First-principles data

formula	symmetry	system	method	remark	result
GaBP2	#156	-3% biaxial strain parallel to (0001)	HSE12s	-	theoretical smallest direct gap 1.394 eV
Ba4SbCl5	#71	using the Ba4AsCl5 cell parameters	N12	doubtful	mean electronic relative permittivity 4.170; long-wavelength refractive index (mean over directions) 2.042
intermetallic ScAg2Ga2	#139	using the YAg2Ga2 cell parameters	r2SCAN	-	density of states within about 0.2 eV of the Fermi level 0.520 states/eV per atom
barium strontium zinc silicide BaSrZnSi	#160	-	PBEsol	-	lowest optical phonon at the zone centre (negative if imaginary) 66.30 cm⁻¹
WSTe	#160	-	rev-vdW-DF2	-	theoretical smallest direct gap 1.504 eV
Li2SnO3 (lithium stannate)	#65	+2.4% axial strain in the [100] direction	HSE06+BSE	-	binding energy of the lowest direct exciton 0.508 eV; energy of the lowest bright exciton 3.828 eV; refractive index at 589 nm with excitons 1.914
ScLuS2Br2	#25	-	rVV10	-	theoretical band gap 2.05 eV
Co2AgAl	P3m1	-	r²SCAN+rVV10	-	net magnetic moment 0.91 μB/atom
Ag3Co	I4/mmm	-	EAM (force field)	not the ground state	elastic constant C44 65.29 GPa; Poisson's ratio (Hill average) 0.344; longitudinal speed of sound in a polycrystal 4.261 km/s; transverse speed of sound in a polycrystal 2.078 km/s; elastic Debye temperature 278.0 K
MgGeAs2	I-42d	-	HISS	-	volume 24.3 Å³/atom
NaCl-type chromium monocarbide	-	+1.6% biaxial strain parallel to (110)	r²SCAN+SOC	-	density of states within about 0.2 eV of the Fermi level 0.377 states/eV per atom; largest spin moment on one atom 2.202 μB; largest orbital moment on one atom, in size 0.020 μB
strontium nickel silicide SrNiSi	#129	-1% biaxial strain parallel to (001)	HSE06	-	theoretical band gap 0.00 eV